DFT results

## tetragonal ordered Sn$_{0.5}$Si$_{0.5}$O$_2$ (100) in P$\bar{4}$2$_1$m, #113, slab thickness = 6.8 Å
LDA results
computed band gap: 1.75 eV

## rhombohedral ordered Mg$_{0.5}$Zn$_{0.5}$O in R$\bar{3}$m, #166, Bi-on-Zn substitution, 1 out of 8
r²SCAN+D4+SOC results
remark: doubtful: it includes the strain energy of another functional's geometry
substitution energy: 5.66 eV

## δ′-NNb in P6$_3$/mmc, #194, neutral Nb vacancy, nitrogen-rich, 36 atoms/cell
PBE results
defect formation energy: -0.30 eV

## monoclinic AlGaIn4N6 in Cm
PBEsol results
computed band gap: 0.62 eV

## hexagonal BiClTe in P6$_3$mc, #186, freestanding sheet, number of layers: 2
PBE+D3(BJ) results
remark: doubtful
ionization energy: 4.99 eV

## tetragonal Au$_2$Mn (001) in I4/mmm, #139, slab thickness = 8.7 Å
PBEsol results
surface energy: 1.60 J/m2

## rhombohedral CoRh (11$\bar{2}$0) in R$\bar{3}$m, #166, slab thickness = 6.5 Å
PBEsol results
net moment: 1.30 μB/atom

## trigonal ordered In$_{0.5}$Al$_{0.5}$N in P3m1, #156, S-on-N substitution (next to 4 In), 25% S-doped
HSE06 results
remark: doubtful: the moment doesn't fit the electron count, so bands are partly filled on this k-mesh
computed gap between filled and empty levels: 0.000 eV
net spin moment of the cell: 0.509 μB
largest spin moment on one atom: 0.125 μB

## Pt$_3$SSe$_5$, N-on-S substitution in a sheet, 1 out of 4
HSEsol results
remark: doubtful
electron affinity: 4.47 eV

## tetragonal HfNi$_2$Si$_2$ (100) in I4/mmm, #139, slab thickness = 9.3 Å
PET-OMat-S (machine-learned potential) results
surface energy: 2.10 J/m2

## monoclinic CuLiO$_2$ (100) in C2/m, #12, slab thickness = 5.0 Å
HSEsol results
remark: doubtful: the step to a band edge, which was taken from another method's bands, may not hold here
ionization energy: 7.73 eV

## Al in Fm-3m, (111) surface, 16.3 Å film
PET-OMAD-S (machine-learned potential) results
surface energy: 0.95 J/m2
experiment: Al (Fm-3m): mean surface energy 1.08 J/m² (at the melting point)

## monoclinic HfPt$_2$Se$_6$ in C2/m, #12
GLLB-SC results
remark: doubtful: the gap is so narrow that the bands may be inverted
hole mass (harmonic mean over directions): 0.377 m_e

## rocksalt CTi in Fm$\bar{3}$m, #225, neutral C self-interstitial, periodic cell with 32 atoms
PBEsol results
largest shift of a host atom: 0.418 Å

## HfSiO4 in P-421m, (100) surface, 4.5 Å film
HSE06 results
electron affinity: 2.57 eV

## rhombohedral NaNbO$_3$ in R3c, #161
LAK results
computed band gap: 3.41 eV
experiment: NaNbO3 (orthorhombic perovskite, Pbcm): band gap 3.45 eV

## monoclinic Al$_2$Ga$_2$HfSc$_3$ in C2/m, #12
MACE-MPA-0 (machine-learned potential) results
volume: 18.8 Å³/atom

## rocksalt PbTe (001) in Fm$\bar{3}$m, #225, slab thickness = 16.4 Å
PBE+SOC results
ionization energy: 4.52 eV
experiment: PbTe (Fm-3m): ionisation energy 5 eV (photoemission threshold)

## orthorhombic ordered NiGe$_{0.5}$Si$_{0.5}$ (010) in Pmc2$_1$, #26, slab thickness = 11.2 Å
r²SCAN+rVV10 results
surface energy: 2.45 J/m2

## chalcopyrite CuInTe$_2$ (110), slab thickness = 4.5 Å
r2SCAN results
mean distance to the nearest neighbour: 2.585 Å
distance between the film's outermost nuclei: 2.767 Å
shortest distance between two atoms: 2.512 Å

## cubic Sn$_3$Y (111) in Pm$\bar{3}$m, #221, slab thickness = 10.6 Å
PBE results
remark: doubtful: it includes the strain energy of another functional's geometry
surface energy: 0.34 J/m2

## 6R-CaGe2 in R-3m, neutral Ca interstitial, 24-atom cell, Ca-rich
PBEsol results
remark: doubtful
defect formation energy: 1.71 eV

## monoclinic BiSb$_3$Te$_6$ in Cm, #8, Ti-on-Sb substitution (site 2 of 3), 1 out of 9
PBE+D3(BJ) results
substitution energy: -0.92 eV

## orthorhombic AsCoCuGa (010) in Pmn2$_1$, #31, slab thickness = 5.8 Å
PBE results
work function: 4.44 eV

## trigonal Mn$_2$NiO$_3$ in P$\bar{3}$m1, #164, neutral Mn-on-Ni antisite defect, supercell size: 48 atoms, reference: pure elements
r²SCAN+rVV10 results
remark: doubtful: it includes the strain energy of another functional's geometry
defect formation energy: -1.52 eV

## MoWSe4 in P-6m2, neutral H interstitial, 24-atom cell
PBE+D3(BJ) results
remark: doubtful
net spin moment of the cell: 0.113 μB
largest spin moment on one atom: 0.024 μB

## orthorhombic CGe$_2$Si$_3$ (100) in Imm2, #44, slab thickness = 3.6 Å
PET-MAD-S 1.6 (machine-learned potential) results
surface energy: 0.98 J/m2

## In2PAs in P3m1, neutral P-on-In antisite (next to 1 As and 3 P), 36-atom cell
PBEsol results
remark: doubtful
net spin moment of the cell: 0.247 μB
largest spin moment on one atom: 0.026 μB

## monoclinic Na$_3$Pb$_2$ in C2/m, #12
LDA results
remark: without LO-TO splitting
top optical phonon: 166 cm-1

## zinc-blende SiGe in F-43m, (110) surface, 21.5 Å film, hydrogen-capped
LAK results
ionization energy: 4.67 eV

## ZrO2 in P42/nmc, (100) surface, 7.2 Å film
PBE results
remark: doubtful: it includes the strain energy of another functional's geometry
surface energy: 0.90 J/m2
experiment: ZrO2 (tetragonal, P42/nmc): mean surface energy 0.9 J/m² (powder, nanostructure, surface enthalpy, nanocrystalline, area from XRD crystallite size, oxide melt solution calorimetry)

## orthorhombic ordered Sn$_{0.5}$Ge$_{0.5}$Se (110) in Cmc2$_1$, #36, slab thickness = 12.5 Å
PET-OMat-S (machine-learned potential) results
surface energy: 0.18 J/m2